Simulation summary

- MoV4 [I4/m]: PBEsol elastic constant C33 331.4 GPa, elastic constant C44 30.79 GPa, Poisson's ratio (Hill average) 0.391, longitudinal speed of sound in a polycrystal 6.111 km/s, transverse speed of sound in a polycrystal 2.583 km/s, elastic Debye temperature 366.1 K